First-principles data

amorphous Ga-Zn oxide (Ga:Zn = 1:5), Zn atom (bonded to 5 O; 3.14 Å from the defect) at an O vacancy holding one H (charge +1; as H on metal; the missing O was bonded to 4 Zn; nearest metals Zn at 1.9 Å, Zn at 2.0 Å, Zn at 2.0 Å, Zn at 2.4 Å and Zn at 3.1 Å) | DFT (r2SCAN) (remark: such values missed their lab check; a learned potential made the glass) | QCC C_Q for Zn-67 -17.5 MHz | asymmetry parameter η of the electric field gradient tensor 0.08
CH2CHCH* on Al/Rh-terminated RhAl(110) precovered with 5.9 Al(CH3)/nm², 1.01 nm² surface supercell | RPBE//rev-vdW-DF2 (remark: the same calculation in rev-vdW-DF2 missed its lab check on clean surfaces; the layer rearranges into a higher form than its reference, and a lower one may exist; an adsorbed state may be short-lived) | formation energy (reference species: CH4(g), H2(g)) 6.10 eV | adsorption energy difference from the bare surface (positive if weaker) 1.80 eV
reaction Si(CH3)(N(CH3)2)* → N(CH3)2* + SiCH3* on W(110) | harmonic transition-state theory on optB88-vdW//rev-vdW-DF2 (remark: the same calculation in rev-vdW-DF2 missed its lab check on barriers) | log10 of the rate constant of the forward reaction in s⁻¹ at 200 °C 6.0 | log10 of the rate constant of the forward reaction in s⁻¹ at 300 °C 7.3 | log10 of the rate constant of the forward reaction in s⁻¹ at 400 °C 8.3 | base-10 logarithm of the per-site reverse rate constant in s⁻¹ at 300 °C and unit coverages 1.8
clean Ta(110), surface Ta atom (bonded to H and 10 Ta, and to P of the adsorbate; 0.1 Å above the adsorbate-free surface's top heavy atom; Ta-Ta 2.86 to 3.31 Å, Ta-adsorbate P 2.61 Å) beside reacted PH3 (split into P (on Ta) and 3 × H (on Ta)), at a coverage of 0.81/nm² | r²SCAN ΔSCF on r²SCAN+rVV10 geometries (remark: its lab check passed, but had no case like this; other products may be lower) | binding energy of the Ta 4f7/2 photoemission line (zero at the Fermi level, calibrated using one measured line) 22.21 eV | XPS chemical shift of Ta 4f7/2 from the substrate component 0.64 eV | Ta 4f7/2 CLS in the initial-state approximation, relative to the substrate peak 0.73 eV | ΔBE_final(Ta 4f7/2) vs. substrate peak -0.09 eV
reaction in which H3PO4 cleaves the Ge–N bond of GeF3-NH2, a model fragment of an oxidised germanium nitride surface, in an aqueous medium, microsolvated by 3 extra waters, 1 mol/L etchant, associative route | ωB97M-V/C-PCM//B3LYP-D4 (remark: this method missed its lab check) | maximum Gibbs energy rise from the reactants or any minimum to a later transition state at 25 °C 96.2 kJ/mol | log10 of the pseudo-first-order Eyring rate constant per bond in s⁻¹ at 25 °C and 1 mol/L etchant -4.1
V_O–H pair near the orthorhombic HfO2(100)/amorphous SiO2 heterointerface, 0.7 Å from interface 1, on the orthorhombic HfO2 side | DFT (r2SCAN) (remark: one site in one model; shallow levels aren't counted; the passivant doesn't stay bonded at the defect; the defect moves or rebonds away from this site; its depth differs with its charge) | favored charge state at EF = EV of orthorhombic HfO2 3 e | favored charge state at EF = EC of orthorhombic HfO2 -1 e
Ir(COD)(Cp)(ads) + O(ads) → Ir(cyclo[CCH2CH2CHCHCH2CH2CH])(Cp)(ads) + OH(ads) on Ir(100), cod: 1,5-cyclooctadiene | optB88-vdW//rev-vdW-DF2 (remark: this method puts whole depositions too far uphill; an adsorbate's ring lies on the surface, and has nearly left its metal) | reaction energy with each species adsorbed separately -3.23 eV
H interstitial in an amorphous Ga-Zn mixed oxide (Ga:Zn = 1:2 by moles of metal), structure 1, 156 atoms per cell | r²SCAN + transition-state theory (remark: a learned potential made the glass; the activation energy is too high, to judge by measurements) | log10 of the effective defect diffusivity in cm²/s at 100 °C, Fermi level at the conduction band minimum, including trapping at charge -1 -17.0 | log10 of the effective defect diffusivity in cm²/s at 200 °C, Fermi level at the conduction band minimum, including trapping at charge -1 -13.7 | log10 of the effective defect diffusivity in cm²/s at 300 °C, Fermi level at the conduction band minimum, including trapping at charge -1 -11.6 | log10 of the effective defect diffusivity in cm²/s at 400 °C, Fermi level at the conduction band minimum, including trapping at charge -1 -10.1